First-principles data

ZrTaNbSi6 (space group P2) by r²SCAN → computed band gap 0.00 eV
Ga2AlN3 (space group R3), -1.2% biaxial strain in the (0001) plane by GGA-PBE → lattice constant a 5.454 Å, lattice constant c 15.62 Å, density 5.162 g/cm³, mean distance to the nearest neighbour 1.918 Å, shortest distance from Ga to its first shell of neighbours 1.938 Å, longest distance from Ga to its first shell of neighbours 1.976 Å
Zn3CS (space group Pmmm) by MACE-MPA-0 (machine-learned potential) (remark: doubtful: it relaxed to a cell whose proportions differ from the given one's by over 8%) → volume 15.7 Å³/atom
Sc3InAl3N7 (space group I4mm), +4.5% shear strain between [110] and [001] by GGA-PBEsol → computed smallest direct gap 0.276 eV
CdSnF6 (space group R-3) by GGA-PBE → computed band gap 3.82 eV
Cd2ZnSSe2 (space group Cm), +1% biaxial strain in the (100) plane by HSE06@PBE (remark: doubtful: the k-mesh, or the interpolation on it, may be too coarse) → computed band gap 1.61 eV
cuprite (red copper oxide) by GW (G₀W₀@LDA) → computed smallest direct gap 1.304 eV; vs lab value: band gap 2.1 eV (direct)
FeS (space group P4/nmm) by LDA → density of states within about 0.2 eV of the Fermi level 0.509 states/eV per atom, mean Fermi velocity 3.267 10⁵ m/s
VCrRh2B2 (space group P-62m) by GGA-PBE → volume 10.7 Å³/atom
NaSi2N3 (space group Cmc21), -2.4% uniaxial strain along [010] by PBEsol+D3 → computed smallest direct gap 4.412 eV
Sn2SSe (space group R-3m) by GGA-PBEsol → shear modulus (Hill average) 30.94 GPa, Young's modulus (Hill average) 78.75 GPa, elastic constant C11 97.66 GPa, elastic constant C12 29.69 GPa, elastic constant C13 46.27 GPa, elastic constant C33 79.57 GPa
iron dichloride (FeCl2), 2D slab, on the lattice of MgCl2 by HSE06 (remark: doubtful: this k-mesh is coarse for a metal) → work function 5.61 eV
CuTe2Cl (space group P21/c) by PBE+D3(BJ) → mean distance from the Cl site to its 2 nearest neighbours 2.348 Å
W6AlSiC4 (space group P-6m2), -1% uniaxial strain along [1-100] by GGA-PBE → computed band gap 0.00 eV
Mo2PtNiSi4 (space group Pm) by GGA-PBEsol → volume 13.9 Å³/atom
ordered Ta0.25Nb0.75N (space group Cmmm) by GGA-PBE → density of states within about 0.2 eV of the Fermi level 0.465 states/eV per atom
antiperovskite Sc3InC (space group Pm-3m) by PET-OMat-S (machine-learned potential) → bulk modulus 95 GPa
EuTiO3 (space group Pm-3m), at 9 GPa by GGA-PBEsol → lattice constant a 3.824 Å, density 7.357 g/cm³, mean distance to the nearest neighbour 2.071 Å, shortest distance from Eu to its first shell of neighbours 2.704 Å, longest distance from Eu to its first shell of neighbours 2.704 Å, change in volume -4.145 %; vs lab value: EuTiO3 (perovskite type, Pm-3m) at ambient pressure: a = 3.897 Å, density 6.952 g/cm³ (X-ray cell volume)
MgHg2S2Se (space group P3m1) by PET-OMAD-S (machine-learned potential) → volume 25.5 Å³/atom
ordered ScTe0.5Se0.5 (space group P3m1) by PBE+D3(BJ) (remark: doubtful: the average over energy may be far from the value at the Fermi level itself, and can even change the other way) → density of states within about 0.4 eV of the Fermi level 0.593 states/eV per atom
SnSi5 (space group P21/m), +1% biaxial strain in the (001) plane by r²SCAN → mean electron mass 0.30 m_e
Sr2TeCl2 (space group Ibam) by PET-MAD-S 1.6+D3(BJ) (machine-learned potential) → energy of formation -2.38 eV/atom
SnPd3 (space group Pm-3m), on the lattice of CoPd3 by TPSS → computed band gap 0.00 eV
ScCu2InO4 (space group P-3m1) by GGA-PBEsol → shear modulus (Hill average) 41.61 GPa, Young's modulus (Hill average) 113.7 GPa, elastic constant C11 196.2 GPa, elastic constant C12 75.27 GPa, elastic constant C13 109.5 GPa
LuMnFe11 (space group Imm2) by GGA-PBE → largest spin moment on one atom 2.650 μB
zinc germanium dinitride (ZnGeN2) (space group R-3m) by revPBE+D3(BJ) (remark: doubtful: it includes the strain energy of another functional's geometry) → energy of formation 0.11 eV/atom
SrPbSn2O6 (space group Amm2), +3% uniaxial strain along [010] by PBE+D3(BJ) → computed smallest direct gap 1.798 eV
CdSnTe2 (space group P-6m2) by rSCAN (remark: doubtful: it includes the strain energy of another functional's geometry) → energy of formation -0.20 eV/atom
BaPb3 (space group Pm-3m) by GGA-PBEsol (remark: doubtful) → density of states within about 0.2 eV of the Fermi level 0.324 states/eV per atom, mean Fermi velocity 4.577 10⁵ m/s
rutile-type cobaltous fluoride by HSE06 → net moment 1.00 μB/atom
CaTeO4 (space group Cmcm) by GGA-PBEsol → energy of formation -1.67 eV/atom
ordered KTa0.5Nb0.5O3 (space group R3m) by RPBE (remark: doubtful) → hole mass (harmonic mean over directions) 1.717 m_e